| formula | space group | system | functional | result |
|---|---|---|---|---|
| Cs3AuPb2Sn2 | Pmmn, orthorhombic | (110) slab | r2SCAN+rVV10 | VBM depth below vacuum 2.22 eV |
| ε-NbN | P6_3/mmc, hexagonal | (10-11) slab | DFT-r2SCAN | surface formation energy 1.54 J m-2 |
| NaSrSb | F-43m, cubic | type: ZrBeSi | the RPA on a second structure type (on r2SCAN's orbitals) | RPA relative energy of the ZrBeSi-type structure 14 meV/atom |
| Mn5Ge3 | P63/mcm | - | DFT-r2SCAN | volumetric mass density 7.30 g/cm3; energy above the lowest-energy combination of other phases -32 meV/atom; energy of cohesion 3.67 eV/atom; DOS at the Fermi level 0.41 per eV per atom |
| BiCuNi2O6 | Cmmm, orthorhombic | - | HSE06+D3 | calculated electronic band gap 1.19 eV |
| Mo4B | P4/mbm, tetragonal | - | DFT-r2SCAN | volume 13.6 Å3/atom |
| MgInSiN3 | Pna21 | - | DFT-r2SCAN | volumetric mass density 4.80 g/cm3; energy above the lowest-energy combination of other phases 26 meV/atom; energy of cohesion 4.78 eV/atom |
| LiOsO4 | I-4m2, tetragonal | - | DFT-HSE06 | calculated smallest valence-to-conduction band separation at the same k-point 1.95 eV |